crystal; case; theory; remark; heat of reaction ΔH at 298 K [kJ mol⁻¹]
the gas-phase reaction C6H5NH2 + SiH(NH2)3 → H2 + Si(NH2)3(NHC6H5); "second reactant: a molecular model of a hydride on nitride; surface modeled: silicon nitride"; PBE0-D3(BJ)//ωB97X-D3(BJ); not checked against measurements; -64.1